Computed values

## SrBeH4 [I41/amd]
r2SCAN results
mean atomic volume: 11 Å³ per atom

## Ti6Sb2N [P-3m1]
PBEsol results
mean atomic volume: 16 Å³ per atom

## Ac2AlTiO6 [R-3]
r²SCAN+U results
calculated smallest direct gap: 1.71 eV

## defect chalcopyrite CdAl2S4 [I-4]
r²SCANh results
calculated smallest direct gap: 4.10 eV
theoretical density: 3.08 g/cm³
ΔE vs. competing phases: -43 meV atom⁻¹
expt.: band gap 4.2 eV (tetragonal, approximate), density 3.04 g/cm³ (tetragonal, experimental)